Simulation summary

With PET-MAD-S 1.6 (machine-learned potential), we obtain for tetragonal Ga3PBi2 [P4/mmm, No. 123] an E_f of 0.27 eV/atom.

With r²SCAN, we obtain for monoclinic Pt3AgCu4 [P2/m, No. 10] (remark: doubtful: it includes the strain energy of another functional's geometry) an E_f of -0.10 eV/atom.

Calculations on MgP4O8 [P-1] with r²SCAN yield an E_f of -1.56 eV/atom.

With PBEsol, we obtain for rhombohedral YSc4N5 [R-3m, No. 166] an E_f of -2.02 eV/atom.

Calculations on tetragonal Ca2IrO4 [I4/mmm, No. 139] with LDA yield an E_f of -2.42 eV/atom.

Calculations on monoclinic ordered GaSe0.5S0.5 [P21/m, No. 11] with LDA yield an E_f of -0.63 eV/atom.

Calculations on tetragonal Co3Ir4 [I4/mmm, No. 139] with r²SCAN (remark: doubtful: it includes the strain energy of another functional's geometry) yield an E_f of 0.06 eV/atom.

With WC, we obtain for Zn5STe4 [I-4] an E_f of -0.37 eV/atom.

With r²SCAN+D3(BJ), we obtain for hexagonal ScAlSb2 [P63mc, No. 186] an E_f of -0.44 eV/atom.

Calculations on rhombohedral Mg2ScSbO6 [R3, No. 146] with LAK yield an E_f of -2.85 eV/atom.

Calculations on rhombohedral CaSiH6 [R-3, No. 148] with HSE06 yield an E_f of -0.15 eV/atom.

With PBEsol, we obtain for orthorhombic Pd3Sb2 [Ibam, No. 72] an E_f of -0.45 eV/atom.

Calculations on NbIr2Al5 [I4/mmm] with r²SCAN yield an E_f of -0.73 eV/atom.

Calculations on tetragonal TaVGe [I4/mmm, No. 139] with OFR2 (remark: doubtful: it includes the strain energy of another functional's geometry) yield an E_f of -0.38 eV/atom.

With PET-OMAD-S (machine-learned potential), we obtain for ZnCd4S3Se2 [R3m] an E_f of -0.62 eV/atom.

With SCAN+rVV10, we obtain for tetragonal LaAg2Si2 [I4/mmm, No. 139] an E_f of -0.51 eV/atom.

With BLYP, we obtain for B19 WIr [Pmma] an E_f of -0.31 eV/atom.

With r²SCAN, we obtain for tetragonal CuIn2PSe2 [I-4m2, No. 119] an E_f of -0.49 eV/atom.

Calculations on cubic TiRuFeAl [F-43m, No. 216] with r²SCAN yield an E_f of -0.55 eV/atom.

Calculations on BaY2S2 [I4/mmm] with PBEsol yield an E_f of -1.38 eV/atom.

Calculations on orthorhombic Ba2NiFe2O6 [Cmce, No. 64] with PBE+U yield an E_f of -1.98 eV/atom.

With PET-OMat-S (machine-learned potential), we obtain for trigonal CoAuSn2 [P-3m1, No. 164] an E_f of -0.14 eV/atom.

Calculations on triclinic ordered Mg0.25Cd0.5Zn0.25Se [P1, No. 1] with HSE06 yield an E_f of -0.94 eV/atom.

Calculations on tetragonal Sr2CaPBi [P4/mmm, No. 123] with LDA yield an E_f of -1.04 eV/atom.

Calculations on rhombohedral CaY3Al8 [R3m, No. 160] with PET-OMAD-S (machine-learned potential) yield an E_f of -0.49 eV/atom.

Calculations on rhombohedral Hf4Ir2Co [R-3m, No. 166] with TM (remark: doubtful: it includes the strain energy of another functional's geometry) yield an E_f of -0.62 eV/atom.

With r²SCAN, we obtain for monoclinic CaHfSiO5 [C2/c, No. 15] an E_f of -3.54 eV/atom.

With WC, we obtain for orthorhombic ordered In0.75Al0.125Ga0.125Sb [Amm2, No. 38] (remark: doubtful: it includes the strain energy of another functional's geometry) an E_f of -0.08 eV/atom.

With HSE06, we obtain for PbCd2ZnSe4 [Cm] an E_f of -0.65 eV/atom.

With TPSS, we obtain for monoclinic ordered In0.5Ga1.5O3 [Cm, No. 8] an E_f of -1.77 eV/atom.

With PET-OMat-S (machine-learned potential), we obtain for CuScSe2 [P3m1] an E_f of -1.09 eV/atom.

Calculations on Ti2W2AgCu5 [P4mm] with PBEsol yield an E_f of 0.11 eV/atom.